CHF₂OCF₂ + F channel of gas-phase CF₃OCHF₂ dissociation, parent molecule: difluoromethyl trifluoromethyl ether by CCSD(T)//ωB97X-D3(BJ) (remark: not checked against measurements) → bond dissociation energy at 0 K 5.45 eV
LiMgAuSn in F4̄3m, r2SCAN-relaxed structure by LAK (remark: the lattice has imaginary phonons at 295 K in one or more functionals) → ballistic conductance per unit area across the (001) plane 0.224 ×10¹⁵ S/m², ballistic conductance per unit area across the (110) plane 0.227 ×10¹⁵ S/m², ballistic conductance per unit area across the (111) plane 0.235 ×10¹⁵ S/m²